Relaxed structures from a DFT study of a Si dangling bond (backed by three Si) near the interface of HfO2 on Si(001)

They can include metastable forms and reference structures, such as a clean host or a free molecule. Learned potentials proposed many of the starting structures, and made any amorphous part.

A reaction's end (H6Hf39O90Si104), relaxed in r2SCAN:
239
Lattice="10.8885 0 0 0 10.8885 0 -0.3885 -0.5417 31.6355" pbc="T T T"
O 1.335 9.354 0.156
O 1.195 4.151 0.27
Si 7.643 8.383 0.382
Si 0.162 10.481 0.398
Si 5.365 10.713 0.425
Si 2.407 3.074 0.538
Si 10.87 5.191 0.646
Si 7.449 3.181 0.729
Si 5.831 4.975 0.719
Si 2.396 8.221 0.681
Si 1.236 1.316 1.673
Si 9.329 9.479 1.691
Si 6.54 1.34 1.837
Si 9.306 4.028 1.92
Si 3.977 4.108 1.922
Si 6.698 6.797 1.891
Si 3.932 9.503 1.873
Si 1.142 6.75 1.961
Si 8.017 -0.015 3.105
Si 10.729 2.606 3.14
Si 2.554 0.019 3.168
Si 5.285 8.128 3.223
Si 10.631 8.155 3.196
Si 5.221 2.662 3.276
Si 2.589 5.446 3.265
Si 8.054 5.474 3.289
Si 9.357 1.307 4.536
Si 1.193 4.02 4.524
Si 1.159 9.527 4.513
Si 6.668 9.521 4.521
Si 3.876 1.32 4.62
Si 6.63 4.067 4.567
Si 3.913 6.81 4.617
Si 9.385 6.808 4.648
Si 5.293 -0.036 5.912
Si 10.702 -0.032 5.918
Si 2.528 2.7 5.946
Si 8.007 2.694 5.9
Si 5.271 5.421 5.946
Si 10.761 5.405 5.922
Si 2.52 8.175 5.913
Si 7.99 8.174 5.939
Si 1.164 1.337 7.282
Si 6.642 1.337 7.282
Si 3.903 4.061 7.307
Si 9.369 4.058 7.26
Si 1.204 6.781 7.299
Si 6.634 6.802 7.283
Si 3.91 9.508 7.266
Si 9.353 9.51 7.309
Si 2.552 -0.015 8.613
Si 10.712 2.709 8.639
Si 8.014 5.435 8.606
Si 5.254 8.143 8.634
Si 7.991 -0.018 8.668
Si 5.278 2.695 8.652
Si 2.558 5.428 8.679
Si 10.712 8.137 8.656
Si 3.886 1.332 10.002
Si 9.362 1.362 10.007
Si 1.179 4.055 10.025
Si 6.66 4.092 9.97
Si 3.935 6.786 10.031
Si 9.353 6.765 10.015
Si 1.213 9.511 9.982
Si 6.597 9.501 10.009
Si -0.13 0.006 11.33
Si 8.017 2.76 11.341
Si 7.94 8.099 11.348
Si 5.227 -0.025 11.373
Si 2.543 2.69 11.386
Si 5.306 5.407 11.372
Si 10.719 5.418 11.396
Si 2.564 8.161 11.359
Si 6.58 1.438 12.624
Si 9.345 9.51 12.569
Si 3.938 4.043 12.721
Si 1.24 6.778 12.714
Si 1.193 1.342 12.785
Si 9.364 4.07 12.79
Si 6.623 6.741 12.8
Si 3.883 9.497 12.781
Si 7.988 0.058 13.807
Si 10.678 8.159 13.93
Si 5.27 2.706 14.133
Si 2.647 5.425 14.089
Si 5.221 8.098 14.136
Si 2.544 -0.011 14.178
Si -0.126 2.741 14.168
Si 7.993 5.38 14.2
Si 6.682 9.607 15.15
Si 9.24 1.335 15.304
Si 9.467 6.784 15.394
Si 1.105 9.438 15.386
Si 1.315 4.108 15.517
Si 3.961 1.313 15.566
Si 6.592 4.037 15.607
Si 3.922 6.738 15.631
Si 8.114 8.354 16.428
Si 10.329 -0.276 16.552
Si 1.981 7.659 16.622
Si 0.321 5.878 16.711
Si 5.555 -0.005 16.752
Si 7.681 2.307 16.79
Si 2.91 2.969 16.899
Si 5.138 5.217 17.108
O 9.184 9.494 17.195
O 6.636 1.121 17.327
O 6.987 7.657 17.328
O 4.024 4.032 17.571
O 10.605 0.424 18.019
H 8.381 2.85 17.98
H 2.23 8.235 17.963
O 5.015 9.9 17.966
O -0.093 5.37 18.188
O 2.359 2.317 18.295
O 5.732 5.768 18.534
Hf 5.987 8.005 19.04
H 2.035 6.728 19.126
H 1.946 6.005 19.305
Hf 9.246 10.224 19.306
O 7.732 8.981 19.412
Hf 1.003 1.39 19.473
O 1.675 10.285 19.549
O 3.937 7.912 19.586
Hf 3.682 9.993 19.706
O 10.579 2.829 19.802
O 8.095 0.89 19.88
O 4.35 1.051 19.935
O 8.57 6.147 19.851
O 5.988 3.014 20.032
Hf 10.097 4.848 19.973
Hf 3.959 3.131 20.223
O 10.128 8.732 20.301
Hf 6.823 4.954 20.446
O 2.472 4.466 20.518
O 5.501 9.725 20.624
O 8.501 3.771 20.666
O 10.488 0.368 20.787
Hf 6.264 0.87 20.78
O 6.52 7.132 20.755
O 4.803 5.056 21.047
O 2.091 1.919 21.093
Hf 3.334 6.612 21.137
Hf 8.391 7.848 21.177
Hf 9.213 2 21.388
O 0.355 5.284 21.531
Hf 0.865 9.577 21.486
O 1.529 7.653 21.613
O 2.961 10.061 21.64
O 7.623 9.905 21.892
O 7.313 1.932 22.187
O 4.073 2.854 22.255
Hf 1.655 3.793 22.298
O 4.414 7.668 22.323
O 9.139 6.339 22.418
O 6.894 4.943 22.493
O -0.225 2.821 22.57
O 5.251 0.452 22.654
Hf 3.206 0.856 22.755
O 10.176 8.73 22.846
Hf 5.701 9.106 22.754
O 3.038 5.429 22.933
Hf 0.162 6.763 23.003
Hf 5.018 4.52 23.227
O 7.422 7.964 23.247
O 1.075 -0.259 23.275
O 9.23 0.766 23.399
O 2.044 2.249 23.694
Hf 8.623 9.756 23.722
Hf 7.837 6.008 24.018
Hf 0.213 1.47 24.099
Hf 6.784 1.487 24.097
O 0.864 5.038 24.06
O 6.008 3.254 24.412
O 1.638 7.725 24.359
O 6.681 10.353 24.447
O 3.304 -0.262 24.503
O 5.727 5.993 24.514
O 9.938 6.656 24.842
O 4.972 8.588 24.755
Hf 2.622 5.989 24.951
O 3.67 4.233 25.091
O 8.55 4.421 25.212
Hf 1.663 9.571 25.277
O 0.254 2.858 25.547
O 5.124 1.338 25.586
O 8.877 9.617 25.71
O 0.73 0.396 25.806
O 8.001 1.513 25.764
Hf 10.519 4.802 25.77
O 7.654 7.043 25.843
Hf 4.793 10.274 25.897
Hf 5.678 7.254 26.1
Hf 4.382 2.991 26.416
O 1.415 5.654 26.548
O 3.664 6.828 26.491
Hf 9.413 7.77 26.576
O 0.357 8.7 26.744
Hf 7.797 3.29 26.842
O 3.064 9.481 26.794
O 5.938 4.191 26.898
O 6.237 9.199 27.053
Hf 8.016 -0.133 27.311
O 2.51 2.695 27.35
Hf 0.482 1.826 27.368
O 9.774 3.38 27.359
O 9.896 5.989 27.512
O 4.5 0.329 27.939
O 9.824 0.495 27.871
O 7.096 1.702 28.012
Hf 2.333 6.669 28.119
O 6.124 6.734 28.115
O 8.9 8.896 28.22
O 1.439 0.22 28.557
O 7.828 4.325 28.742
O 3.676 5.293 28.684
Hf -0.064 9.72 28.696
O 4.736 2.954 28.771
Hf 3.132 9.931 28.813
Hf 5.86 4.892 28.882
Hf 10.088 4.625 29.022
O 1.651 8.463 29.009
O 0.531 2.977 29.098
O 6.944 -0.439 29.192
Hf 2.507 3.625 29.161
O 1.2 5.37 29.184
Hf 6.377 8.482 29.179
Hf 5.641 1.169 29.279
O 4.395 8.451 29.252
O 7.497 7.358 30.492
O 10.208 10.243 30.518
O 4.433 -0.026 30.649
O 2.782 2.429 30.742
O 5.365 4.87 30.799
H 7.27 2.301 30.884
O 9.77 5.122 30.915
H 2.66 7 31.163
O 6.096 9.023 31.58

A reaction's end (H6Hf39O90Si104), relaxed in r2SCAN:
239
Lattice="10.8885 0 0 0 10.8885 0 -0.3885 -0.5417 31.6355" pbc="T T T"
O 1.345 9.349 0.151
O 1.214 4.154 0.257
Si 7.649 8.374 0.369
Si 0.17 10.473 0.404
Si 5.373 10.708 0.421
Si 2.414 3.063 0.54
Si -0.007 5.181 0.649
Si 7.463 3.171 0.726
Si 5.843 4.964 0.72
Si 2.406 8.216 0.679
Si 1.248 1.306 1.678
Si 9.339 9.464 1.688
Si 6.556 1.329 1.835
Si 9.323 4.013 1.922
Si 3.991 4.092 1.921
Si 6.714 6.786 1.888
Si 3.946 9.493 1.872
Si 1.157 6.74 1.961
Si 8.032 -0.028 3.106
Si 10.745 2.594 3.147
Si 2.572 0.008 3.172
Si 5.303 8.117 3.222
Si 10.647 8.144 3.197
Si 5.239 2.649 3.278
Si 2.606 5.434 3.264
Si 8.073 5.464 3.289
Si 9.377 1.29 4.54
Si 1.215 4.007 4.529
Si 1.179 9.514 4.517
Si 6.689 9.506 4.525
Si 3.899 1.306 4.625
Si 6.652 4.054 4.57
Si 3.935 6.793 4.617
Si 9.407 6.794 4.652
Si 5.317 -0.052 5.918
Si 10.725 -0.046 5.924
Si 8.03 2.679 5.904
Si 5.295 5.407 5.95
Si 10.785 5.391 5.928
Si 2.545 8.158 5.916
Si 8.014 8.16 5.944
Si 2.552 2.687 5.952
Si 1.191 1.322 7.29
Si 6.669 1.319 7.289
Si 3.93 4.045 7.314
Si 9.397 4.04 7.266
Si 1.233 6.764 7.307
Si 6.662 6.785 7.288
Si 3.939 9.487 7.271
Si 9.38 9.494 7.317
Si 2.581 -0.036 8.616
Si 10.743 2.695 8.649
Si 8.045 5.419 8.612
Si 5.287 8.126 8.645
Si 8.021 -0.033 8.678
Si 5.307 2.677 8.659
Si 2.589 5.411 8.69
Si 10.744 8.121 8.664
Si 3.918 1.306 10.004
Si 9.397 1.344 10.018
Si 1.213 4.035 10.041
Si 6.693 4.073 9.976
Si 9.387 6.745 10.022
Si 3.971 6.768 10.043
Si 1.247 9.493 9.993
Si 6.636 9.48 10.025
Si -0.094 -0.012 11.344
Si 5.258 -0.045 11.381
Si 2.578 2.656 11.393
Si 8.054 2.746 11.351
Si -0.13 5.409 11.41
Si 5.343 5.385 11.382
Si 2.601 8.144 11.371
Si 7.986 8.08 11.365
Si 6.616 1.418 12.627
Si 9.401 9.483 12.594
Si 3.972 4.011 12.719
Si 1.283 6.764 12.733
Si 1.232 1.312 12.809
Si 9.405 4.056 12.8
Si 6.666 6.718 12.811
Si 3.92 9.479 12.799
Si 8.026 0.035 13.804
Si -0.128 8.165 13.976
Si 5.311 2.69 14.137
Si 2.69 5.396 14.086
Si 5.25 8.061 14.144
Si 2.573 -0.051 14.216
Si -0.081 2.731 14.178
Si 8.046 5.372 14.219
Si 6.721 9.577 15.144
Si 9.282 1.313 15.293
Si 9.544 6.77 15.406
Si 1.353 4.108 15.531
Si 1.208 9.369 15.495
Si 3.998 1.301 15.572
Si 6.633 4.021 15.614
Si 3.906 6.728 15.622
Si 8.188 8.347 16.412
Si 10.396 -0.284 16.544
Si 5.597 -0.021 16.736
Si 0.427 5.922 16.735
Si 7.724 2.283 16.782
Si 2.946 2.966 16.901
Si 2.115 7.677 16.861
Si 5.155 5.221 17.08
O 9.232 9.497 17.2
O 6.684 1.089 17.331
O 7.079 7.662 17.351
O 4.056 4.03 17.593
O 10.612 0.463 18.012
H 8.424 2.821 17.975
O 5.046 9.884 17.967
O -0.079 5.367 18.183
O 2.392 2.328 18.316
O 5.736 5.804 18.514
H 3.214 7.781 18.584
Hf 6.02 8.04 18.983
Hf 9.258 10.254 19.28
H 1.69 6.84 19.367
O 7.717 9.037 19.421
Hf 0.987 1.429 19.454
H 1.764 6.103 19.497
O 3.82 7.882 19.459
O 1.662 10.319 19.545
Hf 3.672 10.111 19.677
O 10.581 2.869 19.817
O 8.1 0.911 19.879
O 4.37 1.085 19.91
O 8.572 6.196 19.857
O 5.978 3.047 20.031
Hf 10.096 4.888 19.957
Hf 3.954 3.166 20.201
O 10.111 8.765 20.302
Hf 6.8 4.986 20.419
O 2.451 4.491 20.514
O 8.488 3.808 20.637
O 5.433 9.694 20.596
O 6.497 7.165 20.714
O 10.478 0.404 20.779
Hf 6.281 0.852 20.787
O 4.777 5.079 21.032
O 2.082 1.936 21.087
Hf 3.244 6.564 21.177
Hf 8.37 7.866 21.162
Hf 9.196 2.04 21.368
O 0.344 5.318 21.538
Hf 0.849 9.617 21.481
O 2.954 10.101 21.617
O 1.502 7.699 21.658
O 7.528 9.975 21.901
O 7.296 1.957 22.17
O 4.05 2.878 22.247
O 4.376 7.684 22.239
Hf 1.621 3.794 22.294
O 9.116 6.371 22.423
O 6.872 4.985 22.47
O 5.227 0.468 22.637
O -0.251 2.842 22.574
Hf 5.647 9.12 22.746
Hf 3.184 0.884 22.757
O 10.133 8.765 22.846
O 3.01 5.439 22.936
Hf 0.132 6.792 23.019
Hf 5.013 4.528 23.221
O 7.382 7.993 23.218
O 1.059 -0.234 23.266
O 9.195 0.782 23.4
O 2.013 2.27 23.695
Hf 8.574 9.774 23.718
Hf 7.809 6.03 24.011
Hf 0.181 1.481 24.101
Hf 6.772 1.506 24.085
O 0.839 5.053 24.065
O 6.038 3.285 24.378
O 1.621 7.731 24.377
O 3.282 -0.242 24.495
O 5.697 6.017 24.501
O 6.628 10.375 24.468
O 4.927 8.596 24.734
O 9.914 6.676 24.847
Hf 2.596 5.986 24.97
O 3.661 4.237 25.095
O 8.525 4.448 25.208
Hf 1.647 9.583 25.284
O 0.224 2.87 25.545
O 5.091 1.38 25.566
O 8.847 9.637 25.7
O 0.708 0.41 25.802
O 7.979 1.531 25.758
Hf 10.491 4.817 25.773
O 7.624 7.075 25.825
Hf 4.783 10.302 25.878
Hf 5.646 7.275 26.097
Hf 4.34 2.998 26.448
O 3.64 6.833 26.501
O 1.391 5.657 26.559
Hf 9.386 7.789 26.574
O 0.327 8.72 26.739
Hf 7.767 3.307 26.834
O 3.051 9.496 26.785
O 5.908 4.2 26.893
O 6.201 9.209 27.042
Hf 7.992 -0.116 27.308
Hf 0.452 1.841 27.37
O 2.471 2.715 27.364
O 9.746 3.397 27.354
O 9.865 6.009 27.511
O 4.477 0.354 27.927
O 9.799 0.51 27.872
O 7.074 1.718 28.008
Hf 2.311 6.677 28.135
O 6.1 6.746 28.107
O 8.872 8.916 28.215
O 1.418 0.232 28.547
O 7.804 4.341 28.735
O 3.649 5.299 28.702
Hf -0.084 9.735 28.696
O 4.712 2.966 28.764
Hf 3.116 9.943 28.802
Hf 5.835 4.904 28.882
Hf 10.05 4.639 29.025
O 1.632 8.478 28.999
O 0.493 2.989 29.102
O 6.919 -0.428 29.177
Hf 2.466 3.636 29.182
O 1.167 5.384 29.19
O 4.373 8.461 29.243
Hf 6.359 8.49 29.181
Hf 5.619 1.182 29.28
O 7.492 7.354 30.474
O 10.209 10.239 30.524
O 4.434 -0.025 30.645
O 2.773 2.413 30.732
O 5.367 4.864 30.8
H 7.276 2.293 30.877
O 9.762 5.113 30.925
H 2.666 6.999 31.153
O 6.099 9.016 31.559

A reaction's end (H6Hf39O90Si104), relaxed in r2SCAN:
239
Lattice="10.8885 0 0 0 10.8885 0 -0.3885 -0.5417 31.6355" pbc="T T T"
O 1.332 9.34 0.155
O 1.199 4.141 0.269
Si 7.641 8.372 0.375
Si 0.164 10.472 0.4
Si 5.363 10.704 0.424
Si 2.411 3.063 0.536
Si 7.452 3.17 0.726
Si 5.833 4.964 0.719
Si 10.875 5.18 0.65
Si 2.396 8.21 0.679
Si 1.242 1.304 1.673
Si 9.33 9.465 1.686
Si 6.543 1.327 1.834
Si 9.31 4.013 1.919
Si 3.981 4.093 1.921
Si 6.703 6.784 1.889
Si 3.933 9.49 1.871
Si 1.148 6.737 1.963
Si 8.02 -0.031 3.102
Si 10.733 2.591 3.138
Si 2.557 0.004 3.169
Si 5.288 8.113 3.219
Si 10.634 8.141 3.194
Si 5.225 2.646 3.275
Si 2.594 5.431 3.265
Si 8.058 5.46 3.288
Si 9.362 1.29 4.533
Si 1.199 4.003 4.522
Si 1.163 9.511 4.512
Si 6.672 9.504 4.518
Si 3.883 1.303 4.62
Si 6.636 4.051 4.566
Si 3.92 6.792 4.615
Si 9.391 6.792 4.647
Si 5.299 -0.055 5.91
Si 10.706 -0.049 5.916
Si 2.533 2.683 5.944
Si 8.013 2.675 5.897
Si 5.277 5.404 5.944
Si 10.767 5.386 5.92
Si 2.526 8.156 5.91
Si 7.994 8.157 5.936
Si 1.17 1.318 7.281
Si 6.649 1.317 7.279
Si 3.909 4.042 7.304
Si 9.377 4.037 7.257
Si 1.213 6.76 7.297
Si 6.641 6.783 7.281
Si 3.918 9.486 7.264
Si 9.357 9.492 7.307
Si 2.558 -0.038 8.608
Si 5.284 2.673 8.646
Si 10.719 2.688 8.64
Si 8.023 5.415 8.601
Si 5.262 8.122 8.635
Si 10.719 8.116 8.648
Si 7.996 -0.037 8.669
Si 2.566 5.406 8.679
Si 3.896 1.305 9.994
Si 9.37 1.34 10.009
Si 1.187 4.03 10.026
Si 6.668 4.069 9.962
Si 9.364 6.743 10.008
Si 3.943 6.764 10.031
Si 1.218 9.488 9.975
Si 6.607 9.478 10.013
Si -0.123 -0.023 11.329
Si 8.023 2.741 11.339
Si 7.958 8.076 11.347
Si 5.232 -0.048 11.373
Si 2.552 2.656 11.379
Si 5.318 5.382 11.365
Si 10.728 5.399 11.393
Si 2.565 8.139 11.354
Si 6.59 1.415 12.62
Si 9.363 9.481 12.58
Si 3.95 4.009 12.704
Si 1.248 6.757 12.716
Si 1.203 1.307 12.783
Si 9.37 4.055 12.786
Si 6.642 6.714 12.79
Si 3.879 9.475 12.778
Si 7.997 0.033 13.803
Si 10.697 8.135 13.955
Si -0.117 2.716 14.147
Si 5.278 2.68 14.128
Si 2.659 5.388 14.066
Si 5.228 8.068 14.106
Si 2.541 -0.047 14.196
Si 8.009 5.367 14.208
Si 6.671 9.581 15.128
Si 9.255 1.318 15.287
Si 9.482 6.766 15.423
Si 1.118 9.4 15.442
Si 1.328 4.068 15.492
Si 3.967 1.289 15.563
Si 6.606 4.007 15.601
Si 3.954 6.691 15.589
Si 8.101 8.35 16.42
Si 2.038 7.581 16.617
Si 10.315 10.602 16.562
Si 5.557 -0.03 16.744
Si 0.364 5.832 16.703
Si 7.692 2.277 16.778
Si 2.914 2.948 16.885
Si 5.15 5.187 17.091
O 9.1 9.551 17.178
O 6.647 1.09 17.315
O 6.972 7.649 17.317
O 4.029 4.01 17.561
H -0.045 8.052 17.917
O 10.582 0.411 18.033
H 8.39 2.818 17.971
H 2.319 8.01 18
O 5.007 9.883 17.966
O 0.001 5.347 18.203
O 2.338 2.319 18.281
O 5.728 5.753 18.518
H -0.152 7.948 18.646
Hf 5.961 8.002 19.014
Hf 9.206 10.24 19.323
O 7.706 8.978 19.405
Hf 0.988 1.398 19.466
O 3.902 7.898 19.585
O 1.661 10.291 19.561
Hf 3.671 10.007 19.715
O 10.566 2.836 19.793
O 8.072 0.902 19.884
O 4.319 1.071 19.926
O 8.585 6.16 19.852
O 5.963 3.019 20.031
Hf 10.112 4.859 19.96
Hf 3.927 3.179 20.208
Hf 6.82 4.96 20.435
O 10.064 8.781 20.405
O 2.468 4.571 20.485
O 8.496 3.782 20.646
O 5.483 9.741 20.63
O 6.493 7.119 20.723
O 10.479 0.393 20.793
Hf 6.232 0.911 20.778
O 4.806 5.066 21.049
O 2.079 1.983 21.071
Hf 3.334 6.632 21.144
Hf 8.334 7.854 21.186
Hf 9.205 2.022 21.386
O 0.329 5.299 21.543
Hf 0.855 9.606 21.509
O 1.513 7.666 21.582
O 2.958 10.084 21.648
O 7.614 9.913 21.899
O 7.306 1.954 22.184
O 4.044 2.893 22.24
Hf 1.65 3.833 22.285
O 4.42 7.681 22.335
O 9.135 6.392 22.434
O 6.899 4.968 22.487
O -0.238 2.849 22.566
O 5.237 0.492 22.651
Hf 3.187 0.891 22.756
Hf 5.681 9.144 22.768
O 3.031 5.448 22.936
O 10.226 8.78 22.943
Hf 0.159 6.792 23.011
Hf 5.017 4.544 23.221
O 7.396 7.98 23.246
O 1.097 -0.192 23.259
O 9.219 0.786 23.41
O 2.033 2.294 23.687
Hf 8.619 9.773 23.729
Hf 7.833 6.024 24.025
Hf 0.205 1.509 24.098
Hf 6.786 1.507 24.098
O 0.861 5.064 24.064
O 6 3.269 24.393
O 1.653 7.749 24.354
O 6.66 10.375 24.446
O 3.303 -0.225 24.506
O 5.725 6.009 24.517
O 4.956 8.609 24.763
O 9.936 6.672 24.853
Hf 2.62 6.006 24.956
O 3.67 4.255 25.096
O 8.546 4.436 25.22
Hf 1.659 9.595 25.276
O 5.13 1.364 25.601
O 0.256 2.884 25.553
O 8.85 9.634 25.72
O 0.719 0.418 25.799
O 7.995 1.53 25.773
Hf 10.517 4.825 25.778
O 7.65 7.064 25.844
Hf 4.788 10.298 25.903
Hf 5.672 7.274 26.101
Hf 4.377 3.012 26.423
O 3.664 6.844 26.498
O 1.414 5.677 26.555
Hf 9.408 7.79 26.579
O 0.346 8.729 26.734
O 3.054 9.504 26.792
Hf 7.799 3.302 26.853
O 5.941 4.201 26.9
O 6.227 9.213 27.059
Hf 8.011 -0.12 27.323
Hf 0.479 1.842 27.371
O 2.507 2.71 27.354
O 9.775 3.398 27.365
O 9.893 6.01 27.52
O 4.496 0.339 27.946
O 9.821 0.513 27.876
O 7.098 1.715 28.029
Hf 2.341 6.683 28.129
O 6.12 6.745 28.114
O 8.899 8.913 28.226
O 1.437 0.236 28.556
O 7.829 4.339 28.749
O 3.679 5.3 28.687
Hf -0.068 9.736 28.696
O 4.736 2.964 28.771
Hf 3.125 9.945 28.814
Hf 5.861 4.903 28.885
Hf 10.09 4.641 29.028
O 1.641 8.478 29.005
O 0.531 2.99 29.102
O 6.934 -0.432 29.2
Hf 2.506 3.634 29.167
O 1.203 5.383 29.19
O 4.375 8.447 29.243
Hf 6.361 8.489 29.183
Hf 5.637 1.18 29.287
O 7.488 7.351 30.482
O 10.212 10.248 30.523
O 4.427 -0.033 30.649
O 2.785 2.424 30.738
O 5.362 4.866 30.801
H 7.272 2.292 30.881
O 9.773 5.122 30.924
H 2.659 6.991 31.158
O 6.089 9.011 31.573

A reaction's end (H6Hf39O90Si104), relaxed in r2SCAN:
239
Lattice="10.8885 0 0 0 10.8885 0 -0.3885 -0.5417 31.6355" pbc="T T T"
O 1.335 9.353 0.156
O 1.195 4.151 0.27
Si 7.643 8.383 0.381
Si 0.162 10.48 0.398
Si 5.365 10.712 0.425
Si 2.407 3.074 0.538
Si 10.871 5.19 0.646
Si 7.45 3.18 0.729
Si 5.832 4.974 0.718
Si 2.396 8.221 0.681
Si 1.237 1.316 1.672
Si 9.329 9.479 1.69
Si 6.54 1.339 1.837
Si 9.306 4.027 1.92
Si 3.977 4.108 1.921
Si 6.698 6.796 1.89
Si 3.932 9.503 1.873
Si 1.142 6.749 1.961
Si 8.017 -0.016 3.104
Si 10.729 2.605 3.14
Si 2.554 0.018 3.168
Si 5.285 8.127 3.222
Si 10.631 8.154 3.195
Si 5.221 2.661 3.276
Si 2.589 5.446 3.265
Si 8.054 5.474 3.289
Si 9.357 1.307 4.535
Si 1.194 4.02 4.524
Si 1.159 9.527 4.513
Si 6.669 9.52 4.521
Si 3.877 1.32 4.62
Si 6.63 4.067 4.567
Si 3.914 6.809 4.617
Si 9.385 6.808 4.648
Si 5.293 -0.037 5.912
Si 10.702 -0.033 5.917
Si 2.528 2.7 5.946
Si 8.007 2.693 5.899
Si 5.271 5.421 5.945
Si 10.761 5.404 5.922
Si 2.521 8.174 5.912
Si 7.99 8.173 5.938
Si 1.165 1.337 7.282
Si 6.642 1.337 7.281
Si 3.903 4.061 7.306
Si 9.37 4.057 7.26
Si 1.205 6.781 7.299
Si 6.635 6.801 7.282
Si 3.911 9.508 7.266
Si 9.354 9.51 7.309
Si 2.553 -0.015 8.613
Si 10.713 2.709 8.639
Si 8.015 5.435 8.606
Si 5.254 8.142 8.634
Si 7.991 -0.018 8.667
Si 5.278 2.694 8.651
Si 2.559 5.428 8.678
Si 10.713 8.136 8.655
Si 3.887 1.331 10.002
Si 9.362 1.361 10.006
Si 1.179 4.054 10.025
Si 6.66 4.091 9.97
Si 3.936 6.785 10.031
Si 9.353 6.764 10.015
Si 1.214 9.511 9.982
Si 6.598 9.5 10.009
Si -0.13 0.005 11.33
Si 8.017 2.759 11.341
Si 7.94 8.099 11.348
Si 5.228 -0.026 11.373
Si 2.543 2.69 11.385
Si 5.306 5.407 11.372
Si 10.72 5.417 11.396
Si 2.564 8.161 11.358
Si 6.581 1.438 12.624
Si 9.345 9.509 12.569
Si 3.938 4.042 12.72
Si 1.241 6.778 12.713
Si 1.193 1.341 12.785
Si 9.364 4.069 12.79
Si 6.624 6.74 12.8
Si 3.883 9.497 12.781
Si 7.989 0.058 13.807
Si 10.679 8.159 13.929
Si 5.27 2.705 14.132
Si 2.648 5.425 14.089
Si 5.221 8.097 14.136
Si 2.545 -0.012 14.178
Si -0.125 2.741 14.168
Si 7.993 5.38 14.2
Si 6.683 9.607 15.15
Si 9.24 1.335 15.303
Si 9.467 6.784 15.394
Si 1.105 9.438 15.386
Si 1.316 4.107 15.516
Si 3.961 1.313 15.565
Si 6.592 4.036 15.607
Si 3.922 6.738 15.631
Si 8.115 8.354 16.428
Si 10.33 -0.277 16.552
Si 1.981 7.659 16.622
Si 0.321 5.877 16.71
Si 5.556 -0.005 16.752
Si 7.682 2.307 16.789
Si 2.911 2.968 16.898
Si 5.139 5.216 17.108
O 9.184 9.493 17.195
O 6.637 1.121 17.326
O 6.988 7.657 17.328
O 4.025 4.032 17.571
O 10.605 0.424 18.019
H 8.382 2.849 17.98
H 2.231 8.234 17.963
O 5.015 9.9 17.966
O -0.093 5.37 18.188
O 2.359 2.316 18.294
O 5.732 5.768 18.534
Hf 5.987 8.005 19.039
H 2.028 6.735 19.132
H 1.94 6.01 19.309
Hf 9.246 10.225 19.306
O 7.732 8.981 19.412
Hf 1.003 1.391 19.473
O 1.675 10.285 19.549
O 3.937 7.912 19.586
Hf 3.682 9.994 19.706
O 10.579 2.829 19.802
O 8.096 0.891 19.88
O 4.351 1.051 19.934
O 8.57 6.147 19.851
O 5.988 3.014 20.032
Hf 10.098 4.848 19.973
Hf 3.959 3.132 20.223
O 10.128 8.733 20.301
Hf 6.823 4.955 20.446
O 2.473 4.467 20.518
O 5.501 9.725 20.624
O 8.502 3.771 20.666
O 10.488 0.369 20.787
Hf 6.264 0.87 20.78
O 6.52 7.132 20.755
O 4.803 5.056 21.047
O 2.091 1.919 21.092
Hf 3.334 6.612 21.137
Hf 8.391 7.848 21.176
Hf 9.213 2 21.387
O 0.355 5.285 21.53
Hf 0.865 9.577 21.486
O 1.529 7.653 21.613
O 2.961 10.062 21.64
O 7.623 9.905 21.891
O 7.313 1.932 22.187
O 4.072 2.855 22.255
Hf 1.655 3.794 22.298
O 4.414 7.668 22.323
O 9.14 6.34 22.418
O 6.895 4.944 22.493
O -0.225 2.822 22.569
O 5.251 0.453 22.653
Hf 3.206 0.856 22.755
O 10.177 8.731 22.847
Hf 5.701 9.107 22.754
O 3.038 5.429 22.932
Hf 0.162 6.764 23.003
Hf 5.018 4.521 23.227
O 7.422 7.964 23.247
O 1.075 -0.258 23.275
O 9.23 0.766 23.399
O 2.044 2.249 23.693
Hf 8.623 9.756 23.722
Hf 7.837 6.008 24.018
Hf 0.213 1.471 24.099
Hf 6.784 1.487 24.097
O 0.864 5.038 24.06
O 6.007 3.254 24.412
O 1.638 7.725 24.359
O 6.681 10.353 24.447
O 3.304 -0.261 24.503
O 5.727 5.994 24.513
O 9.938 6.657 24.842
O 4.972 8.588 24.755
Hf 2.622 5.989 24.951
O 3.67 4.234 25.091
O 8.551 4.421 25.212
Hf 1.663 9.572 25.277
O 0.254 2.858 25.546
O 5.124 1.339 25.586
O 8.877 9.617 25.71
O 0.73 0.396 25.806
O 8.002 1.514 25.764
Hf 10.519 4.803 25.77
O 7.654 7.044 25.842
Hf 4.793 10.274 25.897
Hf 5.678 7.254 26.1
Hf 4.383 2.992 26.416
O 1.415 5.654 26.548
O 3.664 6.828 26.491
Hf 9.413 7.771 26.576
O 0.357 8.701 26.744
Hf 7.798 3.291 26.843
O 3.064 9.482 26.794
O 5.938 4.191 26.898
O 6.237 9.199 27.053
Hf 8.016 -0.133 27.311
O 2.511 2.696 27.35
Hf 0.483 1.826 27.368
O 9.774 3.38 27.359
O 9.896 5.99 27.512
O 4.5 0.329 27.939
O 9.824 0.496 27.87
O 7.096 1.702 28.012
Hf 2.334 6.67 28.12
O 6.124 6.735 28.115
O 8.9 8.897 28.22
O 1.44 0.221 28.557
O 7.829 4.326 28.742
O 3.677 5.293 28.684
Hf -0.064 9.721 28.695
O 4.737 2.955 28.77
Hf 3.132 9.931 28.813
Hf 5.861 4.892 28.882
Hf 10.088 4.625 29.022
O 1.65 8.464 29.009
O 0.532 2.978 29.097
O 6.944 -0.438 29.192
Hf 2.507 3.625 29.161
O 1.2 5.371 29.184
Hf 6.376 8.482 29.179
Hf 5.641 1.169 29.279
O 4.394 8.451 29.251
O 7.497 7.358 30.491
O 10.209 10.243 30.518
O 4.433 -0.027 30.648
O 2.782 2.429 30.741
O 5.365 4.869 30.799
H 7.27 2.301 30.884
O 9.77 5.122 30.915
H 2.661 6.999 31.163
O 6.096 9.023 31.579
